Calculated properties

crystal, system, functional, ionization energy [eV]
Bi4Te3Se3, freestanding sheet, r2SCAN, 5.89